crystal & symmetry & case & functional & remark & result \\
\hline
Ni8ZrLaB2 & P6/mmm, no. 191 & copper incorporated on the nickel sublattice (12-fold site), substitution level 1/24 & HSE06 hybrid DFT & - & mean density of states in a window of roughly ±0.4 eV centred on EF 0.409 states/eV per atom \\
Sn3AuBa2 & Fmmm, no. 69 & antimony incorporated on the tin sublattice (site 1 of 2), substitution level 1/12 & r2SCAN+SOC & - & mean density of states in a window of roughly ±0.4 eV centred on EF 0.340 states/eV per atom \\
Zr2GaC & R3m & (11-20) surface, 8.2 Å film & r2SCAN meta-GGA & - & average nearest-neighbour interatomic distance 2.292 Å; z_max − z_min of the slab's atomic positions 6.534 Å; shortest interatomic distance 2.179 Å \\
ReSnS4 & Pmma, no. 51 & sheet, thickness of 2 layers & r2SCAN+rVV10 & - & theoretical energy gap 0.00 eV \\
SnNb4C2P & P-6m2, no. 187 & (11-20) surface plane, 6.5 Å slab & SevenNet-l3i5 (machine-learned potential) & - & E_surf 1.79 J/m2 \\
InSr2As2 & Cmc21, no. 36 & (1 0 0) surface plane, 8.6 Å slab & r2SCAN meta-GGA & - & electron affinity χ 3.19 eV \\
Cd2HgZn3Se6 & P3m1 & neutral Zn interstitial, 36-atom cell, from the pure elements & DFT (PBEsol) & - & E_f 1.79 eV \\
GaBNP & Pmc21, no. 26 & - & r2SCAN meta-GGA & - & unit-cell parameter a 3.232 Å; b lattice parameter 5.680 Å; cell parameter along the c axis 5.147 Å \\
Zr3S4Te2 & P3m1, no. 156 & neutral missing sulfur atom (site 2 of 4), relative to the pure elements, supercell of 36 atoms & HSE06+D3(BJ) & doubtful: it includes the strain energy of another functional's geometry & E_f 4.65 eV \\
PtGeSb & P21/c & (010) surface, 6.4 Å film & r2SCAN meta-GGA & - & average nearest-neighbour interatomic distance 2.512 Å; z_max − z_min of the slab's atomic positions 4.917 Å; shortest interatomic distance 2.432 Å \\
PdBaP & P-6m2, no. 187 & neutral missing palladium atom, supercell of 24 atoms & HSE06 hybrid DFT & doubtful & mean density of states in a window of roughly ±0.4 eV centred on EF 0.417 states/eV per atom \\
CuCo2NbTi & Pmc21, no. 26 & - & DFT (PBEsol) & - & S-wave velocity of the polycrystalline material 2.858 km/s; ΘD (elastic) 404.6 K \\
Zn2AuLa & Cmcm, no. 63 & - & DFT (PBEsol) & - & mean density of states in a window of roughly ±0.2 eV centred on EF 0.616 states/eV per atom; Hill shear modulus 29.67 GPa; aggregate Young's modulus Y (VRH) 79.84 GPa; Voigt-Reuss-Hill Poisson ratio ν_VRH 0.346; isotropic aggregate VP 3.590 km/s; S-wave velocity of the polycrystalline material 1.744 km/s \\
La3IrIn3Sn2 & P-62m & - & DFT (PBEsol) & - & E_f -0.72 eV per atom \\
Y3Se2 & R-3c & (10-11) surface, 11.3 Å film & HISS & - & theoretical energy gap 0.00 eV \\
NbAlC2 & R-3m, no. 166 & - & mBEEF & - & mean density of states in a window of roughly ±0.2 eV centred on EF 0.155 states/eV per atom; Fermi velocity averaged over the Fermi surface 7.255 10⁵ m/s \\